Simulation summary

| compound | symmetry | system | functional | remark | result |
|---|---|---|---|---|---|
| Mn$_{3}$SiW$_{2}$ | P6$_{3}$/mmc | -3.6% uniaxial strain along [0001], other dimensions held | SCAN | - | density of states within about 0.4 eV of the Fermi energy 0.719 states/eV per atom; spin polarisation of the electronic states near the Fermi level 38.09 %; maximum atom-resolved spin moment 1.606 μB |
| InO$_{3}$W | Pm-3m | started as R-3c | LDA (VWN) | doubtful | density of states within about 0.4 eV of the Fermi energy 0.240 states/eV per atom |